hexagonal Ca₆CuPdGa₆Sn₄ in No. 189 was studied in rMS-RPBEl (remark: doubtful: it includes the strain energy of another functional's geometry), where its energy of mixing from Ca3PdGa3Sn2 and Ca3CuGa3Sn2 in the P-62m structure equals -3.903 meV/atom.